Computed values

| Compound | Space group | System | lab value | Theory | Remark | Result |
|---|---|---|---|---|---|---|
| Na2K | P63/mmc, no. 194 | (10-10) face, film thickness 6.3 Å | - | r2SCAN meta-GGA | - | electronic density of states near the Fermi level (within about 0.2 eV) 0.607 states/eV per atom |
| GaTe | R-3m | sheet, 3 layers | GaTe (C2/m): ionisation energy = 4.95 eV | DFT-LDA | - | VBM depth below vacuum 4.97 eV |
| Cd2Hg2Zn3Te7 | Cm | neutral Cd-on-Hg antisite (site 2 of 2), 42-atom cell, from the pure elements | - | HSE06 hybrid DFT | doubtful: it includes the strain energy of another functional's geometry | formation energy E_f -0.62 eV |
| CaNi4Sn2 | I4/mcm | (101) surface, 13.6 Å film | - | r²SCAN+rVV10+SOC | - | workfunction 4.01 eV |
| Co3Si | P63/mmc | Sn substituting for Co, 1 in 18 | - | DFT-LDA | - | electronic density of states near the Fermi level (within about 0.4 eV) 1.331 states/eV per atom |
| SnGeC5Si | I-4, no. 82 | - | - | HSE06 hybrid DFT | - | ΔEf 0.70 eV/atom |
| ordered Hf0.75Ti0.25C | Pmmm, no. 47 | neutral missing Ti atom, 32-atom simulation cell | - | DFT (PBEsol) | - | electronic density of states near the Fermi level (within about 0.4 eV) 0.251 states/eV per atom |
| NiHoGe2 | Cmcm, no. 63 | - | - | DFT-LDA | - | calculated bandgap 0.00 eV |
| CaBSi | P-6m2, no. 187 | (11-20) face, film thickness 10.6 Å | - | DFT (PBEsol) | - | calculated bandgap 0.00 eV |
| C40 NbGe2 | - | (0001) face, film thickness 9.0 Å | - | DFT (PBEsol) | - | workfunction 4.26 eV |
| Bi4PdRh | P4/mmm, no. 123 | - | - | BEEF-vdW | - | electronic density of states near the Fermi level (within about 0.4 eV) 0.477 states/eV per atom |
| CoNb4As | P4/mcc, no. 124 | - | - | vdW-DF-C09 | - | electronic density of states near the Fermi level (within about 0.4 eV) 0.842 states/eV per atom |